formula	symmetry	functional	calculated energy gap [eV]
RuCoSi2	P4/mmm	r²SCAN	0.00
vanadium(III) oxyfluoride	P2_1/m	r2SCAN+U	0.92